Calculated properties

| Compound | Space group | Case | Method | Result |
|---|---|---|---|---|
| tetragonal Ti<sub>8</sub>CN<sub>3</sub> | P-4m2, no. 115 | O dopant on a N site (O<sub>N</sub>) (site 1 of 2), 1/6 substitution | r2SCAN | unit cell dimension a 4.157 Å; c 8.882 Å; average bond length at the dopant site (6 nearest neighbors) 2.098 Å; lattice volume change on a per-atom basis -0.146 % |
| (010)-oriented monoclinic TiHfSiGe surface | P2<sub>1</sub>/m, no. 11 | film thickness 7.4 Å | r2SCAN | workfunction 3.8 eV |
| (100)-oriented tetragonal In<sub>5</sub>Co surface | I4/mcm, no. 140 | film thickness 6.9 Å | PBEsol | average DOS within approximately ±0.4 eV of the Fermi level 0.714 states/eV per atom |
| ScAu8Ag2 | C2/m | (100) surface, 21.4 Å film | MVS | average DOS within approximately ±0.2 eV of the Fermi level 0.276 states/eV per atom |